Calculated properties

* magnesium hafnium oxide MgHfO3 in R-3, neutral hafnium vacancy, 40-site supercell, all Δμ = 0 relative to the elemental phases: HSE06 (remark: doubtful: it includes the strain energy of another functional's geometry) E_form 16.83 eV